| compound | symmetry | system | method | remark | result |
|---|---|---|---|---|---|
| the gas-phase dissociation SiH2FCl⁺ → SiH2Cl⁺ + F | - | - | ωB97M-V//ωB97X-D3(BJ) | not checked against measurements | dissociation energy at 0 K 2.81 eV |
| Ta | Im-3m, cubic | (5 4 -1) facet, unreconstructed (110) vicinal | PBEsol | not checked against measurements | work function 4.47 eV |
| baddeleyite-type HfO2 | - | Ru_i center, charge +3, spin 1/2, about Ci symmetry, nucleus: Hf with 7 O at 2.03 to 2.22 Å, 3.0 Å from the atom with the most spin, mean of 2 alike | HSE06 | hardly checked against measurements for such a metal; the isotropic part lacks core polarization | principal ¹⁷⁷Hf hyperfine value (smallest in size) 6.44 MHz; principal ¹⁷⁷Hf hyperfine value (middle in size) 7.07 MHz; principal ¹⁷⁷Hf hyperfine value (largest in size) 7.91 MHz |
| the Ir vacancy on fcc Ir(111) | - | in a larger cell of 150 sites, ideal cut | RPBE | the same calculation in r2SCAN missed its lab check on pure metals' adatoms | migration barrier 1.89 eV |